Calculated properties

Crystal, Symmetry, System, Method, Remark, Result
Nb3Au2 intermetallic, "I4/mmm, #139", "yttrium-on-gold substitution (Y(Au)), site fraction 1/10", TM, doubtful: it includes the strain energy of another functional's geometry, substitution energy 0.84 eV
As3Ga3InP, "Pmm2, #25", "lead-on-gallium substitution (Pb(Ga)) (next to 3 As and 1 P), site fraction 1/12", HSE06, -, substitution energy 2.12 eV
U2Ir2Sn intermetallic, "P4/mbm, #127", "(100) surface, 7.6 Å thick film", PBEsol, -, density of states within about 0.2 eV of the Fermi level 2.222 states/eV per atom; spin polarisation near the Fermi level 64.52 %; largest spin moment on one atom 1.801 μB
Ti2Al, P-62m, "neutral Al vacancy, 36-atom cell, Al-rich", LDA, doubtful: it includes the strain energy of another functional's geometry, formation energy 3.58 eV
MgZnIn intermetallic, -, "(11-20) slab, ~9 Å thick", HSE12+SOC, -, work function 4.13 eV
hafnium tantalum selenide HfTaSe, "P4/nmm, #129", "isolated sheet, 3-layer-thick film", r2SCAN+D3(BJ), -, cleavage energy 0.71 J/m2
magnesium cadmium zinc selenide Mg2CdZn2Se5, "Imm2, #44", -, RS-DDH, -, computed widest gap near the Fermi level 2.674 eV; computed gap between filled and empty levels 2.674 eV
MgLa4Co, F-43m, "Fe substituting for Co, 1 in 4", r2SCAN, -, density of states within about 0.4 eV of the Fermi level 1.046 states/eV per atom